Computed values

| Formula | Symmetry | System | Method | Remark | Surface energy [J/m²] |
|---|---|---|---|---|---|
| Ti₂NbO₆ | #162 | (101̄1) face | DFT (r2SCAN) | - | 0.90 |
| Sr2Bi3 | Pnna | (101) surface | DFT (r2SCAN) | - | 0.40 |
| Zr5NiSb3 | P63/mcm | (10-10) surface, no spin | DFT (r2SCAN) | - | 1.15 |
| Hf₄Cd₂N | #227 | (110) face | r2SCAN+rVV10 | - | 1.95 |
| CaPbO3 | P-1 | (111) surface | DFT (r2SCAN) | - | 0.69 |
| HoAu₃ | #59 | (021) face | DFT (r2SCAN) | - | 0.98 |
| MgCdSn2P4 | I-4 | (121) surface | DFT (r2SCAN) | - | 0.83 |
| Ag2CdSiTe4 | I-42m | (001) surface | r2SCAN+rVV10 | - | 0.33 |
| CoB | #63 | (101) face, non-spin-polarized | DFT (r2SCAN) | - | 2.37 |
| scheelite-type BaMoO₄ | - | (114) face | DFT (r2SCAN) | - | 0.53 |
| CuInSnS₄ thiospinel | #74 | (110) face | r2SCAN+rVV10 | - | 0.55 |
| Sc₄CoRu₃ | #139 | (114) face | DFT (r2SCAN) | - | 1.95 |
| Ga₃AlSb₄ | #215 | (331) face | r2SCAN+rVV10 | may be polar | 0.85 |
| Ru₄Ir₃ | #176 | (123̄0) face | DFT (r2SCAN) | - | 3.06 |
| Ni₇Si | #225 | (111) face | DFT (r2SCAN) | - | 2.04 |
| SrPd5 | P6/mmm | (11-21) surface | DFT (LDA) | - | 1.62 |
| In₂TeS₅ | #1 | (001) face | DFT (r2SCAN) | - | 0.13 |
| Mg2Ni4C | Fd-3m | (311) surface, no spin | DFT (r2SCAN) | - | 0.50 |
| Cu₂HfSn | #225 | (331) face | DFT (r2SCAN) | - | 0.88 |
| AgMgGaTe₃ | #8 | (112) face | DFT (r2SCAN) | - | 0.31 |
| Zr₂In₃ | #83 | (100) face | r2SCAN+rVV10 | - | 1.51 |
| BaHf(BO3)2 | R-3 | (0001) surface | DFT (r2SCAN) | - | 0.66 |
| Y₆VO₁₂ | #148 | (213̄1) face | DFT (r2SCAN) | - | 0.67 |
| Fe₇Ni₃ | #123 | (100) face | DFT (r2SCAN) | - | 2.53 |
| PbSn | #216 | (331) face | r2SCAN+rVV10 | - | 0.57 |
| Mg₂MnGa₃ | #63 | (111) face | DFT (r2SCAN) | - | 0.94 |
| Sc₂Ir₅BeB₂ | #127 | (210) face | DFT (r2SCAN) | - | 2.60 |
| CuIn2AsTe2 | I-4m2 | (001) surface | DFT (r2SCAN) | - | 0.28 |
| La₆Zn₂O₁₀(O₂) | #8 | (010) face | DFT (r2SCAN) | - | 1.32 |
| FePd₂ | #164 | (0001) face | DFT (r2SCAN) | - | 1.17 |
| Fe₄Ni | #166 | (011̄5) face | DFT (r2SCAN) | - | 2.37 |
| LiAg₇Cr₈Hf₈S₃₂ | #42 | (110) face | DFT (r2SCAN) | - | 0.64 |